PBEsol predicts that orthorhombic NbO4Sc [Cmmm] has a longest center-to-vertex distance in the O coordination polyhedron of 2.139 Å.
HSE06 predicts that orthorhombic O3SnSr [Imma] (at 10 gigapascals) has a longest center-to-vertex distance in the O coordination polyhedron of 2.021 Å and a volume change of -5.274 %.
HSE06+D3 gives triclinic C16H10ZnN4O2 [P-1] (at 2 gigapascals) a longest center-to-vertex distance in the O coordination polyhedron of 1.285 Å and a volume change of -9.658 %.
r2SCAN predicts that BaTi2O5 [Pnma] has a longest center-to-vertex distance in the O coordination polyhedron of 2.004 Å.